1. Ag2Cu3Al5 (space group Cm): LDA electronic DOS in a window of about ±0.2 eV centered on the Fermi energy 0.230 states/eV per atom
2. Pt3Si (space group C2/m), -1% (100) biaxial strain: r2SCAN electronic DOS in a window of about ±0.2 eV centered on the Fermi energy 0.191 states/eV per atom, strain energy 2.840 meV atom⁻¹, avg. in-plane stress (+ = tension) -3.066 GPa
3. Ba4Pd (space group Pm-3m): HISS electronic DOS in a window of about ±0.2 eV centered on the Fermi energy 0.698 states/eV per atom, arithmetic mean of the Voigt and Reuss shear moduli 7.89 GPa, E_VRH 19.92 GPa, elastic tensor component C11 23.52 GPa, elastic tensor component C12 9.14 GPa, elastic tensor component C44 8.40 GPa
4. hcp cobalt, -2.4% strain along [1-100], no Poisson relaxation: PBEsol+SOC electronic DOS in a window of about ±0.2 eV centered on the Fermi energy 0.856 states/eV per atom, highest spin magnetic moment among all atomic sites 1.541 Bohr magnetons, largest magnitude of the atomic orbital moment μ_L 0.064 Bohr magnetons; vs measured: unstrained Co (P63/mmc): ordered moment = 1.72 μB (for Co, 0 K, neutron diffraction)
5. Ca2IrZnC (space group P4/mmm): r2SCAN electronic DOS in a window of about ±0.2 eV centered on the Fermi energy 0.425 states/eV per atom
6. Ti2MnIr2PdAl2 (space group P-4m2): r2SCAN+rVV10 electronic DOS in a window of about ±0.2 eV centered on the Fermi energy 0.293 states/eV per atom
7. WMo3VC5 (space group Amm2): vdW-DF-cx electronic DOS in a window of about ±0.2 eV centered on the Fermi energy 0.394 states/eV per atom
8. Ag2Al (space group Pmmn), -0.5% (001) biaxial strain: MS0 electronic DOS in a window of about ±0.2 eV centered on the Fermi energy 0.306 states/eV per atom
9. MoIrSi (space group P-62m): TASK electronic DOS in a window of about ±0.2 eV centered on the Fermi energy 0.772 states/eV per atom
10. URu2Si2 (space group I4/mmm): r2SCAN (remark: not the ground state) electronic DOS in a window of about ±0.2 eV centered on the Fermi energy 0.520 states/eV per atom, electron spin polarization in an energy window around E_F 13.05 %, highest spin magnetic moment among all atomic sites 2.257 Bohr magnetons; vs measured: ordered moment = 0.03 μB (CeCu2Si2 type, for U)
11. D019 V3Sn: HISS electronic DOS in a window of about ±0.2 eV centered on the Fermi energy 0.646 states/eV per atom
12. EuCo4As3 (space group P4/mmm), at the lattice parameters of EuCo4P3: r2SCAN electronic DOS in a window of about ±0.2 eV centered on the Fermi energy 0.459 states/eV per atom, electron spin polarization in an energy window around E_F 8.16 %, highest spin magnetic moment among all atomic sites 6.448 Bohr magnetons
13. Hf4BC3 (space group Pm-3m), +2.4% strain along [111], no Poisson relaxation: BLYP electronic DOS in a window of about ±0.2 eV centered on the Fermi energy 0.282 states/eV per atom, strain energy 9.024 meV atom⁻¹, σ_uniaxial (tensile > 0) 9.017 GPa
14. SmAg2Ge2 (space group I4/mmm): r2SCAN electronic DOS in a window of about ±0.2 eV centered on the Fermi energy 0.898 states/eV per atom, electron spin polarization in an energy window around E_F 70.02 %, highest spin magnetic moment among all atomic sites 5.338 Bohr magnetons
15. Mg3YLu2Co2Au (space group Amm2), on the lattice of Mg3YLu2Ir2Au: LDA electronic DOS in a window of about ±0.2 eV centered on the Fermi energy 0.792 states/eV per atom
16. NbSi2 (space group Cmcm): HSE12s+SOC electronic DOS in a window of about ±0.2 eV centered on the Fermi energy 0.317 states/eV per atom
17. MoFe4Au (space group F-43m): r2SCAN+SOC (remark: doubtful: the result may owe much to the strain of another method's geometry) electronic DOS in a window of about ±0.2 eV centered on the Fermi energy 0.596 states/eV per atom, highest spin magnetic moment among all atomic sites 2.284 Bohr magnetons
18. HfMo3C2N2 (space group R-3m): LDA electronic DOS in a window of about ±0.2 eV centered on the Fermi energy 0.707 states/eV per atom
19. ZrPd2Cu (space group I4/mmm), -4.5% (110) biaxial strain: LDA electronic DOS in a window of about ±0.2 eV centered on the Fermi energy 0.420 states/eV per atom, mean carrier speed at the Fermi energy 4.692 10⁵ m/s
20. TaCu (space group Pm-3m): AM05 electronic DOS in a window of about ±0.2 eV centered on the Fermi energy 0.477 states/eV per atom, mean carrier speed at the Fermi energy 3.371 10⁵ m/s
21. scandium dioxide (space group P42/mnm): PBEsol electronic DOS in a window of about ±0.2 eV centered on the Fermi energy 1.336 states/eV per atom, E − E(C2/m) 446.0 meV atom⁻¹
22. V3Nb2Al (space group P4/mmm): AM05 electronic DOS in a window of about ±0.2 eV centered on the Fermi energy 0.956 states/eV per atom
23. HfSTe (space group P-6m2): r2SCAN+rVV10 electronic DOS in a window of about ±0.2 eV centered on the Fermi energy 0.353 states/eV per atom
24. C15 CaPt2 (space group Fd-3m), on the lattice of CaRh2: PBEsol electronic DOS in a window of about ±0.2 eV centered on the Fermi energy 0.719 states/eV per atom